Computed values

| Crystal | Space group | System | Theory | Remark | Residual resistivity ρ0 [uOhm cm] | Residual resistivity per unit defect concentration [μΩ cm per % of sites] |
|---|---|---|---|---|---|---|
| RuAl | Pm-3m | randomly placed Ge atoms on Al sites, 25.0 per 100 lattice sites, or 50% of the Al sites, atoms at rest, averaged over directions | PBEsol + Kubo-Greenwood | the extrapolation to zero broadening is over 20% unsure | 8.2 | 0.33 |
| titanium disilicide | Fddd | randomly distributed Sn_Si substitutional defects, 2.9 defects per 100 lattice sites, i.e. 4% of the Si sublattice, static lattice, directionally averaged | r²SCAN + Kubo-Greenwood on PBEsol geometries | the extrapolation to zero broadening is over 20% unsure; may be somewhat high, as the method gives the perfect crystal a resistivity too | 7.2 | 2.5 |